First-principles data

At the r²SCAN+rVV10 level, a 5-layer stack of MoS2 in AbA BcB CbC BaB AbA stacking (anion positions in capital letters, lowest atomic plane first) shows an interlayer gap d between layers 1 and 2 from the bottom, measured between facing atomic planes of 3.098 Å, an interlayer gap d between layers 2 and 3 from the bottom, measured between facing atomic planes of 3.109 Å, an interlayer gap d between layers 3 and 4 from the bottom, measured between facing atomic planes of 3.090 Å and an interlayer gap d between layers 4 and 5 from the bottom, measured between facing atomic planes of 3.117 Å.
According to DFT (LDA), a 4-layer stack of WSe2 in AbA BcB CaC AcA stacking (sites lettered from the bottom, anions in capitals) (remark: not checked against measurements) has an interlayer gap d between layers 1 and 2 from the bottom, measured between facing atomic planes of 3.081 Å, an interlayer gap d between layers 2 and 3 from the bottom, measured between facing atomic planes of 3.088 Å and an interlayer gap d between layers 3 and 4 from the bottom, measured between facing atomic planes of 3.064 Å.